DFT results

Q: What does vdW-DF-cx give for Ti2SeS in P-3m1?
A: The N(E) within ~0.4 eV of EF is 0.687 states/eV per atom.

Task: estimate the HSE06 result for Cu3AgAl4O8 in R-3m.
Answer: formation energy -2.14 eV/atom

Q: What does PET-OMat-S (machine-learned potential) give for Ba4AgP in P2/m?
A: The average volume per atom is 51.5 Å^3/atom.

Task: estimate the PET-OMAD-S (machine-learned potential) result for Ca4Ag4Bi3Sb in I4mm.
Answer: arithmetic mean of the Voigt and Reuss shear moduli 20.65 GPa, VRH Young's modulus 53.71 GPa, C11 69.32 GPa, C12 26.52 GPa, C13 34.56 GPa and C33 75.96 GPa